DFT results

## non-crystalline In–Ga–Zn oxide with [In]:[Ga]:[Zn] = 1:4:1, O atom (neighbours Ga at 1.85 Å (which has 5 O), Ga at 1.87 Å (4 O), In at 2.27 Å (6 O)), undefected host, quenched structure no. 3, broadening width 1 eV, energies corrected to reproduce the experimental peak in ZnO
r2SCAN with a full core hole results
remark: such values missed their lab check; a learned potential made the glass
O K-edge absorption threshold (taken at a cross-section of 0.25 Mb): 532.01 eV
center of gravity of the O K-edge absorption from 528 to 548 eV: 538.64 eV
1st peak energy in O K-XANES (of 2 peaks): 533.5 eV
energy of the 2nd of 2 peaks in the O K-edge XANES: 538.3 eV

## OH-terminated α-cristobalite SiO$_2$(101) with 4.9 OH nm⁻² as single silanols, reaction O-Ta(NMe2)4* → O-TaH(NMe2)3* + MeN=CH2 (β-hydride elimination; following O-H* + Ta(NMe2)5 → O-Ta(NMe2)4* + HNMe2; the grafted Ta is bonded to one O of the surface), 1.63 nm² supercell
r2SCAN+rVV10 results
remark: not checked against measurements
energy of reaction including desorption of the gaseous product: 2.24 eV
reaction energy to the separated products, at the best site found: 2.02 eV
reaction energy to the adsorbed products, before desorption: 1.72 eV
energy change on desorption of the product molecule (adsorbed → gas): 0.52 eV